Calculated properties

At the PBEsol level, FeAuAs4 (P2/m) shows an average distance from the As site to its first coordination shell of 2.407 Å. At the r2SCAN level, Sr2GaSiAs (P21/m) shows an average distance from the As site to its first coordination shell of 2.380 Å. At the r2SCAN level, La3B2C2As2 (C2/m, no. 12) shows an average distance from the As site to its first coordination shell of 1.906 Å. At the PBEsol level, AuAs3O6 (P2/m, no. 10) shows an average distance from the As site to its first coordination shell of 2.268 Å.